Cd2HgS2Se (Cmc21) was studied in AM05 (remark: doubtful: it includes the strain energy of another functional's geometry), where its formation energy equals -0.44 eV per atom.